| crystal | space group | system | method | remark | result |
|---|---|---|---|---|---|
| rhombohedral YOF | R-3m | Ca on Y's site | r2SCAN with HSE06 band edges + a polaron self-interaction correction | this method missed its lab check on levels | zero-phonon energy for electron capture at a centre of charge 0 5.09 eV; Franck–Condon relaxation energy on electron trapping by the 0 charge state 1.30 eV; ⟨ħω⟩ (e⁻ capture, initial q = 0) 46 meV; Huang–Rhys factor (lower bound) for electron capture in the 0 charge state 28.2; classical barrier for nonradiative electron capture in the 0 charge state 2.76 eV; PL FWHM (300 K, electron capture, initial charge 0) 0.68 eV |
| cubic Al8As7Sb | F-43m | Ta_i, ordered phase of the alloy | DD-RSH-CAM | a lower state may be missing; this method missed its lab check on levels | E_ZPL (hole capture, initial charge +1) 0.96 eV; reorganization energy for hole capture by the q = +1 defect 0.15 eV; average phonon energy for hole capture in charge state +1 40 meV; S (Huang–Rhys, lower bound) for h⁺ capture at q = +1 3.7; classical activation energy for non-radiative capture of a hole by the defect with charge +1 1.11 eV; peak emission energy Eem for hole capture at charge +1 (if radiative) 0.81 eV |
| cubic lanthanum oxide | - | Pd_La, Wyckoff 8a site, 6-fold coordinated by O, mean neighbour distance 2.45 Å | r2SCAN with HSE06 band edges | a charge may not be stable | zero-phonon energy for electron capture at a centre of charge 0 2.75 eV; Franck–Condon relaxation energy on electron trapping by the 0 charge state 1.26 eV; ⟨ħω⟩ (e⁻ capture, initial q = 0) 42 meV; Huang–Rhys factor (lower bound) for electron capture in the 0 charge state 30.0; classical barrier for nonradiative electron capture in the 0 charge state 0.44 eV; PL FWHM (300 K, electron capture, initial charge 0) 0.66 eV |
| tetragonal zinc orthostannate | P4_122 | As_Zn, Wyckoff 4a site, 6-fold coordinated by O, mean neighbour distance 2.13 Å | r2SCAN with HSE06 band edges | - | E_ZPL (hole capture, initial charge +1) 1.82 eV; reorganization energy for hole capture by the q = +1 defect 1.03 eV; average phonon energy for hole capture in charge state +1 57 meV; S (Huang–Rhys, lower bound) for h⁺ capture at q = +1 18.1; classical activation energy for non-radiative capture of a hole by the defect with charge +1 0.15 eV; PL band width W(300 K) for hole capture by the +1 state 0.63 eV |
| B1 lead sulfide | - | Pd_Pb | r2SCAN+rVV10 with HSE06 band edges | this method missed its lab check on levels | E_ZPL (hole capture, initial charge -1) 0.46 eV |
| zinc-blende ZnS | - | Sc_Zn | DFT-HSE06 | this method missed its lab check on levels | E_ZPL (hole capture, initial charge 0) 3.05 eV; reorganization energy for hole capture by the q = 0 defect 0.32 eV; average phonon energy for hole capture in charge state 0 37 meV; S (Huang–Rhys, lower bound) for h⁺ capture at q = 0 8.6; classical activation energy for non-radiative capture of a hole by the defect with charge 0 5.84 eV; peak emission energy Eem for hole capture at charge 0 (if radiative) 2.73 eV |
| MgAl2O4 spinel | Fd-3m | P on Mg's site | r2SCAN with HSE06 band edges | - | E_ZPL (hole capture, initial charge 0) 5.10 eV; reorganization energy for hole capture by the q = 0 defect 2.27 eV; average phonon energy for hole capture in charge state 0 51 meV; S (Huang–Rhys, lower bound) for h⁺ capture at q = 0 44.6; classical activation energy for non-radiative capture of a hole by the defect with charge 0 0.88 eV; PL band width W(300 K) for hole capture by the 0 state 0.92 eV |
| alpha-calcium fluoride | - | Au_Ca | DD-RSH-CAM | this method missed its lab check on levels | E_ZPL (hole capture, initial charge -1) 6.82 eV; reorganization energy for hole capture by the q = -1 defect 2.47 eV; average phonon energy for hole capture in charge state -1 37 meV; S (Huang–Rhys, lower bound) for h⁺ capture at q = -1 66.3; classical activation energy for non-radiative capture of a hole by the defect with charge -1 1.91 eV; peak emission energy Eem for hole capture at charge -1 (if radiative) 4.35 eV |
| corundum-type gallium oxide | - | Ce_Ga | DD-RSH-CAM | not checked against measurements | E_ZPL (hole capture, initial charge 0) 4.39 eV; reorganization energy for hole capture by the q = 0 defect 1.17 eV; average phonon energy for hole capture in charge state 0 77 meV; S (Huang–Rhys, lower bound) for h⁺ capture at q = 0 15.2; classical activation energy for non-radiative capture of a hole by the defect with charge 0 2.23 eV; peak emission energy Eem for hole capture at charge 0 (if radiative) 3.23 eV |
| 2H-molybdenum disulfide | - | Pd_Mo | DFT-HSE06 | a less sure level; a lower state may be missing | zero-phonon energy for electron capture at a centre of charge 0 0.79 eV; classical barrier for nonradiative electron capture in the 0 charge state 0.79 eV; emission peak energy for radiative electron capture in charge state 0 0.65 eV |
| zinc-blende GaSb | F-43m | Ba on Ga's site | DD-RSH-CAM | an unsure finite-size correction; not converged with the cell's size; a charge may not be stable; this method missed its lab check on levels | zero-phonon energy for electron capture at a centre of charge 0 0.70 eV |
| HZO | P-1 | Cd_Zr, ordered phase of the alloy | r2SCAN with HSE06 band edges + a polaron self-interaction correction | - | zero-phonon energy for electron capture at a centre of charge -1 4.12 eV; Franck–Condon relaxation energy on electron trapping by the -1 charge state 1.02 eV; ⟨ħω⟩ (e⁻ capture, initial q = -1) 52 meV; Huang–Rhys factor (lower bound) for electron capture in the -1 charge state 19.5; classical barrier for nonradiative electron capture in the -1 charge state 2.36 eV; PL FWHM (300 K, electron capture, initial charge -1) 0.62 eV |
| luzonite AlAs4Ga3 | - | Ag_Ga, ordered phase of the alloy | r2SCAN with HSE06 band edges | - | zero-phonon energy for electron capture at a centre of charge -1 0.86 eV; Franck–Condon relaxation energy on electron trapping by the -1 charge state 0.12 eV; ⟨ħω⟩ (e⁻ capture, initial q = -1) 26 meV; Huang–Rhys factor (lower bound) for electron capture in the -1 charge state 4.7; classical barrier for nonradiative electron capture in the -1 charge state 1.10 eV; PL FWHM (300 K, electron capture, initial charge -1) 0.19 eV |
| tetragonal Al2AsSb | P-4m2 | Mo_i, ordered phase of the alloy | DFT-HSE06 | a lower state may be missing; this method missed its lab check on levels | E_ZPL (hole capture, initial charge 0) 0.83 eV; reorganization energy for hole capture by the q = 0 defect 0.12 eV; average phonon energy for hole capture in charge state 0 39 meV; S (Huang–Rhys, lower bound) for h⁺ capture at q = 0 3.0; classical activation energy for non-radiative capture of a hole by the defect with charge 0 1.10 eV; peak emission energy Eem for hole capture at charge 0 (if radiative) 0.72 eV |
| AlSb | F-43m | Pt on Al's site | DD-RSH-CAM | - | zero-phonon energy for electron capture at a centre of charge 0 1.10 eV; Franck–Condon relaxation energy on electron trapping by the 0 charge state 0.19 eV; ⟨ħω⟩ (e⁻ capture, initial q = 0) 24 meV; Huang–Rhys factor (lower bound) for electron capture in the 0 charge state 8.1; classical barrier for nonradiative electron capture in the 0 charge state 1.05 eV; emission peak energy for radiative electron capture in charge state 0 0.90 eV |
| cubic Al3GaP4 | P-43m | Ru_Ga, ordered phase of the alloy | DD-RSH-CAM | - | zero-phonon energy for electron capture at a centre of charge +1 1.39 eV; Franck–Condon relaxation energy on electron trapping by the +1 charge state 0.24 eV; ⟨ħω⟩ (e⁻ capture, initial q = +1) 39 meV; Huang–Rhys factor (lower bound) for electron capture in the +1 charge state 6.1; classical barrier for nonradiative electron capture in the +1 charge state 1.35 eV; emission peak energy for radiative electron capture in charge state +1 1.14 eV |
| cubic Al3As4In | P-43m | C_In, ordered phase of the alloy | DFT-HSE06 | this method missed its lab check on levels | E_ZPL (hole capture, initial charge 0) 1.43 eV; reorganization energy for hole capture by the q = 0 defect 0.21 eV; average phonon energy for hole capture in charge state 0 32 meV; S (Huang–Rhys, lower bound) for h⁺ capture at q = 0 6.6; classical activation energy for non-radiative capture of a hole by the defect with charge 0 1.77 eV; peak emission energy Eem for hole capture at charge 0 (if radiative) 1.22 eV |
| GaAlSb2 | P-4m2 | interstitial Zn, an ordered alloy | DD-RSH-CAM | a lower state may be missing; this method missed its lab check on levels | E_ZPL (hole capture, initial charge 0) 0.98 eV; reorganization energy for hole capture by the q = 0 defect 0.07 eV; peak emission energy Eem for hole capture at charge 0 (if radiative) 0.91 eV; PL band width W(300 K) for hole capture by the 0 state 0.14 eV |
| hafnon (hafnium silicate) | - | Ta_Si | DD-RSH-CAM | this method missed its lab check on levels | E_ZPL (hole capture, initial charge 0) 6.24 eV; reorganization energy for hole capture by the q = 0 defect 1.36 eV; average phonon energy for hole capture in charge state 0 76 meV; S (Huang–Rhys, lower bound) for h⁺ capture at q = 0 17.9; classical activation energy for non-radiative capture of a hole by the defect with charge 0 4.38 eV; peak emission energy Eem for hole capture at charge 0 (if radiative) 4.88 eV |
| 2H-molybdenum diselenide | - | Ce_Mo | DFT-HSE06 | not checked against measurements | zero-phonon energy for electron capture at a centre of charge -1 0.72 eV; Franck–Condon relaxation energy on electron trapping by the -1 charge state 0.07 eV; emission peak energy for radiative electron capture in charge state -1 0.65 eV; PL FWHM (300 K, electron capture, initial charge -1) 0.14 eV |
| orthorhombic MgO2Zn | Pmc2_1 | P_Mg, ordered phase of the alloy | r2SCAN with HSE06 band edges | an unsure finite-size correction | E_ZPL (hole capture, initial charge +1) 3.02 eV; reorganization energy for hole capture by the q = +1 defect 2.40 eV; average phonon energy for hole capture in charge state +1 37 meV; S (Huang–Rhys, lower bound) for h⁺ capture at q = +1 65.4; classical activation energy for non-radiative capture of a hole by the defect with charge +1 0.04 eV |
| monoclinic Al7N8Sc | Cm | Ca_Al, ordered alloy, Wyckoff position 2a, coordinated by 4 N at an average distance of 1.91 Å | DD-RSH-CAM | this method missed its lab check on levels | zero-phonon energy for electron capture at a centre of charge 0 4.36 eV; Franck–Condon relaxation energy on electron trapping by the 0 charge state 0.86 eV; ⟨ħω⟩ (e⁻ capture, initial q = 0) 75 meV; Huang–Rhys factor (lower bound) for electron capture in the 0 charge state 11.4; classical barrier for nonradiative electron capture in the 0 charge state 3.54 eV; emission peak energy for radiative electron capture in charge state 0 3.49 eV |
| rhombohedral barium titanate | - | Fe_i | r2SCAN with HSE06 band edges | a lower state may be missing | E_ZPL (hole capture, initial charge +2) 2.71 eV; reorganization energy for hole capture by the q = +2 defect 1.04 eV; average phonon energy for hole capture in charge state +2 65 meV; S (Huang–Rhys, lower bound) for h⁺ capture at q = +2 16.1; classical activation energy for non-radiative capture of a hole by the defect with charge +2 0.67 eV; PL band width W(300 K) for hole capture by the +2 state 0.66 eV |
| cubic AlGa3P4 | P-43m | Na_Al, ordered phase of the alloy | DD-RSH-CAM | - | zero-phonon energy for electron capture at a centre of charge -1 1.47 eV; Franck–Condon relaxation energy on electron trapping by the -1 charge state 0.30 eV; ⟨ħω⟩ (e⁻ capture, initial q = -1) 27 meV; Huang–Rhys factor (lower bound) for electron capture in the -1 charge state 11.1; classical barrier for nonradiative electron capture in the -1 charge state 1.12 eV; emission peak energy for radiative electron capture in charge state -1 1.16 eV |
| Ge4SeS3 | P-1 | P on Ge's site, an ordered alloy, on the 2i site with 2 S + 1 Se neighbours at a mean 2.47 Å | r2SCAN+rVV10 with HSE06 band edges | this method missed its lab check on levels | zero-phonon energy for electron capture at a centre of charge 0 0.85 eV; Franck–Condon relaxation energy on electron trapping by the 0 charge state 0.63 eV; ⟨ħω⟩ (e⁻ capture, initial q = 0) 13 meV; Huang–Rhys factor (lower bound) for electron capture in the 0 charge state 46.5; classical barrier for nonradiative electron capture in the 0 charge state 0.02 eV |
| cubic MgSe8Zn7 | F-43m | Sn_Mg, ordered phase of the alloy | r2SCAN with HSE06 band edges | - | E_ZPL (hole capture, initial charge +1) 1.31 eV; reorganization energy for hole capture by the q = +1 defect 0.44 eV; average phonon energy for hole capture in charge state +1 22 meV; S (Huang–Rhys, lower bound) for h⁺ capture at q = +1 20.2; classical activation energy for non-radiative capture of a hole by the defect with charge +1 0.44 eV; PL band width W(300 K) for hole capture by the +1 state 0.36 eV |
| hexagonal cadmium selenide | - | Bi_Se | DFT-HSE06 | not checked against measurements | E_ZPL (hole capture, initial charge -1) 1.07 eV; reorganization energy for hole capture by the q = -1 defect 0.32 eV; average phonon energy for hole capture in charge state -1 16 meV; S (Huang–Rhys, lower bound) for h⁺ capture at q = -1 19.4; classical activation energy for non-radiative capture of a hole by the defect with charge -1 0.46 eV; peak emission energy Eem for hole capture at charge -1 (if radiative) 0.76 eV |
| cubic Al3InP4 | P-43m | Bi_P, ordered phase of the alloy | r2SCAN with HSE06 band edges | - | zero-phonon energy for electron capture at a centre of charge +1 2.04 eV; Franck–Condon relaxation energy on electron trapping by the +1 charge state 0.29 eV; ⟨ħω⟩ (e⁻ capture, initial q = +1) 29 meV; Huang–Rhys factor (lower bound) for electron capture in the +1 charge state 10.0; classical barrier for nonradiative electron capture in the +1 charge state 2.67 eV; PL FWHM (300 K, electron capture, initial charge +1) 0.30 eV |
| cubic Al4AsSb3 | P-43m | C_Al, ordered phase of the alloy | DFT-HSE06 | this method missed its lab check on levels | E_ZPL (hole capture, initial charge 0) 0.82 eV; reorganization energy for hole capture by the q = 0 defect 0.16 eV; average phonon energy for hole capture in charge state 0 28 meV; S (Huang–Rhys, lower bound) for h⁺ capture at q = 0 5.6; classical activation energy for non-radiative capture of a hole by the defect with charge 0 0.71 eV; peak emission energy Eem for hole capture at charge 0 (if radiative) 0.67 eV |
| rhombohedral PZT 50/50 | R3m | vanadium substituting for titanium | DFT-HSE06 | this method missed its lab check on levels | E_ZPL (hole capture, initial charge -1) 2.22 eV; reorganization energy for hole capture by the q = -1 defect 1.18 eV; average phonon energy for hole capture in charge state -1 68 meV; classical activation energy for non-radiative capture of a hole by the defect with charge -1 0.23 eV; peak emission energy Eem for hole capture at charge -1 (if radiative) 1.04 eV; PL band width W(300 K) for hole capture by the -1 state 0.72 eV |
| cubic CdMg3Te4 | P-43m | Ir_Cd, ordered phase of the alloy | DD-RSH-CAM | - | E_ZPL (hole capture, initial charge -1) 2.38 eV; reorganization energy for hole capture by the q = -1 defect 0.35 eV; average phonon energy for hole capture in charge state -1 20 meV; S (Huang–Rhys, lower bound) for h⁺ capture at q = -1 17.6; classical activation energy for non-radiative capture of a hole by the defect with charge -1 2.92 eV; peak emission energy Eem for hole capture at charge -1 (if radiative) 2.03 eV |
| B-niobium pentoxide | - | K_i | DD-RSH-CAM | a lower state may be missing; not converged with the cell's size; this method missed its lab check on levels | E_ZPL (hole capture, initial charge 0) 4.44 eV; reorganization energy for hole capture by the q = 0 defect 0.72 eV; average phonon energy for hole capture in charge state 0 91 meV; S (Huang–Rhys, lower bound) for h⁺ capture at q = 0 8.0; classical activation energy for non-radiative capture of a hole by the defect with charge 0 4.77 eV; peak emission energy Eem for hole capture at charge 0 (if radiative) 3.72 eV |